DFT results

1. o-ZrO2 (Pca2₁, polar), (001) film at +2% biaxial strain, uniform polarization reversal with oxygen crossing the cation planes, through Pbcm: HSE06 on r2SCAN+rVV10 geometries (remark: not checked against measurements) switching barrier 180.5 meV per formula unit
2. the reaction C2* → 2 C* on Mo(111): r2SCAN+rVV10//rev-vdW-DF2 (remark: the same calculation in rev-vdW-DF2 missed its lab check) activation barrier from the adsorbed reactant 2.10 eV